| compound | case | functional | remark | average reaction energy from zero to this coverage [eV] |
|---|---|---|---|---|
| hydroxylated anatase TiO2 (001) slab, 4.7 terminal OH per nm², 0.8 OH per nm² replaced by F | reaction OH(surface) + 1/2 F2(g) → F(surface) + 1/2 O2(g) + 1/2 H2(g), in-plane supercell area: 1.28 nm2 | r2SCAN+rVV10 | not checked against measurements | -0.79 |
| monolayer MoS2 with 1.4 × 10¹⁴ cm⁻² of its sulfur atoms replaced by chlorine | reaction S(surface) + HCl(g) + 1/2 H2(g) → Cl(surface) + H2S(g), in-plane supercell area: 1.40 nm2 | RPBE//r2SCAN+rVV10 | not checked against measurements | 1.83 |